[SevenNet-l3i5 (machine-learned potential)] Al2B4PAs5 in Cm: volume = 16.2 Å³/atom
[r2SCAN meta-GGA] orthorhombic Ge4Nb3TiY2 in C222, No. 21: volume = 19.4 Å³/atom